DFT results

crystal; system; method; remark; thermochemical threshold Eth(0 K) [eV]
gas-phase dissociative electron attachment e⁻ + MoCpBr2 → MoBr2⁻ + Cp; -; r2SCAN-D4//ωB97X-D3(BJ); not checked against measurements; 1.17
gas-phase dissociative ionization e⁻ + TaCl(OMe) → TaCl + OCH3⁺ (rearranged) + 2 e⁻; -; B2GP-PLYP-D3(BJ)//ωB97X-D3(BJ); "not checked against measurements; a ground state's spin is unsure; spin-contaminated"; 12.75
gas-phase dissociative electron attachment e⁻ + ZnMe(iBu) → ZnMe⁻ + iBu; -; r2SCAN-D4//ωB97X-D3(BJ); not checked against measurements; 2.04
the gas-phase dissociative ionization e⁻ + CH2NH2 → CH2=NH⁺ + H + 2 e⁻; parent molecule: aminomethyl radical; ωB97M-V//ωB97X-D3(BJ); not checked against measurements; 11.43
gas-phase dissociative ionization e⁻ + Si(allyl)Cl3 → SiCl3 + allyl⁺ + 2 e⁻; -; B2GP-PLYP-D3(BJ)//ωB97X-D3(BJ); not checked against measurements; 11.26
electron-induced heterolytic cleavage ZnH(OH) → Zn(OH)⁺ + H⁻ in the gas phase; -; CCSD(T)//ωB97X-D3(BJ); not checked against measurements; 11.37
process e⁻ + Ir(C₂H₄)(CO) → Ir(C₂H₄)⁻ + CO (DEA, gas phase); -; PBE0-D3(BJ)//ωB97X-D3(BJ); "not checked against measurements; a ground state's spin is unsure"; 1.89
the gas-phase dissociative ionization e⁻ + BH(AsH3) → B(AsH3)⁺ + H + 2 e⁻; -; B2GP-PLYP-D3(BJ)//ωB97X-D3(BJ); "not checked against measurements; a ground state's spin is unsure; a species has a lower, rearranged form; the neutral has a lower form"; 10.33
gas-phase dissociative electron attachment e⁻ + ZnH(iPr) → ZnH⁻ + iPr; -; B2GP-PLYP-D3(BJ)//ωB97X-D3(BJ); not checked against measurements; 1.90
the gas-phase dissociative electron attachment e⁻ + CH2FCF3 → CH2FCF2⁻ (as loosely held pieces) + F; parent molecule: 1,1,1,2-tetrafluoroethane; ωB97M-V//ωB97X-D3(BJ); not checked against measurements; 3.19
gas-phase dissociative electron attachment e⁻ + RuEt(CO) → Ru(CO) + C2H5⁻; -; PBE0-D3(BJ)//ωB97X-D3(BJ); not checked against measurements; 2.77
gas-phase dissociative electron attachment e⁻ + MoCpCl → MoCl⁻ + Cp; -; PBE0-D3(BJ)//ωB97X-D3(BJ); "not checked against measurements; a ground state's spin is unsure"; 2.60
HfOBr⁻ formation by electron attachment to gas-phase HfOBr₂ with loss of a neutral bromine atom; -; CCSD(T)//ωB97X-D3(BJ); not checked against measurements; 2.16
gas-phase dissociative ionization e⁻ + AlF3(NCMe) → AlF3 + MeCN⁺ + 2 e⁻; NCMe: acetonitrile; r2SCAN-D4//ωB97X-D3(BJ); not checked against measurements; 13.08
gas-phase dissociative ionization e⁻ + BMe(OtBu) → BMe⁺ + OtBu + 2 e⁻; -; B2GP-PLYP-D3(BJ)//ωB97X-D3(BJ); not checked against measurements; 13.47
electron-induced heterolytic cleavage GaI₂ → GaI⁺ + I⁻ in the gas phase; -; B2GP-PLYP-D3(BJ)//ωB97X-D3(BJ); not checked against measurements; 7.21